Computed values

## CdZn$_3$S$_2$Te$_2$ (P$\bar{4}$m2, No. 115), Cl substituting for S ($\mathrm{Cl_{S}}$), 1 out of 8
r2SCAN results
substitution energy: 1.3 eV

## lanthanum(III) tungstate (La$_2$W$_3$O$_{12}$) (C2/c, No. 15), Sc substituting for La ($\mathrm{Sc_{La}}$), 1 out of 4
r2SCAN results
substitution energy: 1.6 eV

## Hf$_3$SnS$_8$ (P2/m, No. 10), Nb substituting for Hf ($\mathrm{Nb_{Hf}}$) (site 1 of 2), 1 out of 6
SevenNet-0+D3(BJ) (machine-learned potential) results
substitution energy: 2.1 eV

## AgAl$_3$As$_2$Te$_2$ (P$\bar{4}$m2, No. 115), I substituting for Te ($\mathrm{I_{Te}}$), 1 out of 8
vdW-DF2 results
remark: doubtful: it includes the strain energy of another functional's geometry
substitution energy: 0.8 eV